{"compound": "TaWSi", "space_group": "Pnma", "system": "neutral Ta-on-Si antisite, 24-atom cell", "method": "HSEsol", "average DOS within approximately ±0.4 eV of the Fermi level [states/eV per atom]": 0.438}